Computed values

1. orthorhombic Ta2Mo (Cmcm, #63): HSE06 mean density of states in a window of roughly ±0.2 eV centred on EF 0.628 states/eV per atom
2. monoclinic SnGe2Te3 (Cm, #8): r2SCAN volume 30.0 Å3/atom